Q: What does HSE06 on r²SCAN geometries give for a Zn atom (bonded to 4 O; 3.53 Å from the defect) at interstitial H (charge -1; as a hydroxyl; nearest metals Ga at 2.4 Å, In at 2.5 Å, Zn at 2.6 Å, In at 2.6 Å and Ga at 3.5 Å) in amorphous InGaZnO4 quenched at 3 K/ps (remark: such values missed their lab check; a learned potential made the glass; metals trap two of the electrons, and in HSE06 such forms are almost never as stable as charge +1; includes a lasting rearrangement of the glass)?
A: The quadrupole coupling C_Q of ⁶⁷Zn is -25.8 MHz.